[N12] Al6FeLa2Ru (P4/mmm), (1,1) superlattice: theoretical band gap = 0.0 eV